Computed values

| Compound | System | Method | Remark | Midgap formation energy [eV] | Energetically most favorable charge state, Fermi level halfway between VBM and CBM [e] |
|---|---|---|---|---|---|
| ZB GaAs | Ga-site Si (Si_Ga), chemical potentials referenced to the elemental phases | r2SCAN with HSE06 band edges | not checked against measurements | 1.01 | 1 |